Computed values

DFT-PBE run on wurtzite aluminium antimonide finished: lattice parameter along the a axis = 4.394 Å, c-axis lattice parameter = 7.233 Å, mass per unit volume = 4.084 g/cm3, average nearest-neighbor distance ⟨dNN⟩ = 2.695 Å, min. Al–1NN distance = 2.695 Å, longest Al bond length in the first coordination shell = 2.706 Å; vs measured: AlSb (F-43m): density = 4218 kg/m³ (298 K)
DFT-r2SCAN run on ordered Zr0.25Ti0.75Si0.75Ge0.25 (Pm) finished: E_form = -0.77 eV/atom